Computed values

Crystal  Space group  Theory  Remark  Highest optical phonon frequency at Γ [1/cm]
HgMgSeTe  No. 156  PET-OMat-S (machine-learned potential)  without LO-TO splitting  275